First-principles data

tetragonal CaSrSi₄(100) slab (space group I4̄m2), 4.3 Å thick layer by DFT-LDA -> vacuum work function 2.9 eV
tetragonal ZrSc₄N₄(101) slab (space group I4/m), 11.4 Å thick layer by HISS -> vacuum work function 2.8 eV
TaMo (space group C2/m), (010) surface, 4.5 Å film by r2SCAN meta-GGA -> vacuum work function 4.5 eV
trigonal ZrY₂N₃(101̄0) slab (space group P3̄m1), 11.6 Å thick layer by DFT-LDA -> vacuum work function 3.6 eV
PtPd5Cu6 (space group Cmmm), (010) surface, 12.6 Å film by DFT (PBEsol) -> vacuum work function 5.2 eV
monoclinic GaAg₂S₃(010) slab (space group Cc), 6.0 Å thick layer by r2SCAN+D4 -> vacuum work function 6.3 eV
HfPtNiZn (space group I-4m2), (100) surface, 4.0 Å film by HSEsol -> vacuum work function 4.3 eV
tetragonal ZnCuTi₄(110) slab (space group P4/mmm), 8.2 Å thick layer by DFT (PBEsol) -> vacuum work function 4.1 eV
hexagonal PtTi₆Te₂(101̄0) slab (space group P6̄2m), 6.2 Å thick layer by HISS -> vacuum work function 3.7 eV
tetragonal BiUTe(101) slab (space group P4/nmm), 7.8 Å thick layer by r2SCAN meta-GGA -> vacuum work function 4.4 eV
Sc5ZrAu4 (space group P4/mmm), (101) surface, 9.8 Å film by DFT-LDA -> vacuum work function 4.0 eV
tetragonal In₂ZnMg₃(110) slab (space group P4/mmm), 8.9 Å thick layer by r2SCAN meta-GGA -> vacuum work function 3.9 eV